Pt2Al(100) surface in Pnma, d_slab = 10.8 Å by r2SCAN+SOC (remark: doubtful: it includes the strain energy of another functional's geometry) => specific surface energy 1.98 J/m2
Mg3ZnO4(100) surface in P4/nmm, d_slab = 7.5 Å by SevenNet-l3i5 (machine-learned potential) => specific surface energy 1.87 J/m2
TiV2Ru in F-43m, (110) surface, 8.5 Å film by LDA (remark: doubtful: it includes the strain energy of another functional's geometry) => specific surface energy 2.95 J/m2
Cd4HgSSe4(100) surface in Imm2, d_slab = 8.6 Å by Stillinger-Weber (force field) => specific surface energy 0.75 J/m2